First-principles data

Task: estimate the r²SCAN result for orthorhombic Al1 Ca1 Lu1 O4 in Aem2.
Answer: volumetric mass density 6.57 g/cc, E$_{compound}$ − E$_{competing}$ phases 36 meV atom⁻¹ and energy of cohesion 6.52 eV/atom

Task: estimate the r²SCAN result for cubic Mg1 Ni4 Y1 in F$\bar{4}$3m.
Answer: B$_{0}$ 134 GPa

Q: What does r2SCAN+rVV10 give for PbTeS3 in Pnma?
A: The ΔE$_{f}$ is -0.26 eV/atom.

Task: estimate the r2SCAN+U result for trigonal F6 Na1 V2 in P$\bar{3}$1c.
Answer: ΔE$_{f}$ -3.10 eV/atom

Q: What does GGA-PBE give for orthorhombic Li1 Rh3 in Imm2?
A: The ΔE$_{f}$ is -0.14 eV/atom.

Q: What does r²SCAN give for hexagonal B1 Mo1 Os2 in P$\bar{6}$m2?
A: The volumetric mass density is 16.09 g/cc, the E$_{compound}$ − E$_{competing}$ phases is 163 meV atom⁻¹, the energy of cohesion is 7.11 eV/atom and the N(E$_{F}$) is 0.61 per eV per atom.

Task: estimate the r²SCAN result for BaZr(AsO4)2 in P-3m1.
Answer: ΔE$_{f}$ -2.37 eV/atom

Q: What does r2SCAN+U, Reuss's bound at 300 K give for cubic Ac2 Al1 Fe1 O6 in Fm$\bar{3}$m?
A: The B$_{Reuss}$ at 300 K at the r2SCAN+U level is 183.4 GPa.

Task: estimate the r2SCAN+U fit to orders result for LiFe5O8 in F-43m (transition: Curie).
Answer: mean-field T$_{C}$ from exchange constants fitted to the energies of magnetic configurations 593 K, Weiss constant from a fit to ordered spin states -514 K, spin-wave bandwidth from exchange constants fitted to magnetic orderings 122 meV and spin wave stiffness coefficient from exchange constants fitted to spin configurations 113 meV Å²

Task: estimate the RPBE against the same mixture result for Ti2RhIrBi2 in P-4m2 (compare: mixture).
Answer: E$_{RPBE}$(compound) − E$_{RPBE}$(competing-phase mixture) 67 meV atom⁻¹

Q: What does r2SCAN+U give for Mg4Mn5V6O24 in I-4?
A: The ΔE$_{f}$ is -2.50 eV/atom.

Q: What does r²SCAN give for monoclinic Cr3 K1 S5 in C2/m?
A: The volumetric mass density is 3.35 g/cc, the E$_{compound}$ − E$_{competing}$ phases is 38 meV atom⁻¹ and the energy of cohesion is 4.04 eV/atom.

Task: estimate the r²SCAN result for NiIrZnGa in R-3m.
Answer: volumetric mass density 12.51 g/cc, energy of cohesion 4.37 eV/atom and N(E$_{F}$) 0.41 per eV per atom

Q: What does r2SCAN+D4 give for rhombohedral Br1 H3 N1 in R3m?
A: The net spin moment is 0.00 μ_B/atom.

Task: estimate the r²SCAN result for monoclinic Rh1 Zn13 in C2/m.
Answer: ΔE$_{f}$ -0.14 eV/atom

Task: estimate the HSE result for monoclinic Ba1 Cd1 O8 S2 in C2/m.
Answer: calculated lowest direct bandgap 6.40 eV, volumetric mass density 3.94 g/cc and E$_{compound}$ − E$_{competing}$ phases 14 meV atom⁻¹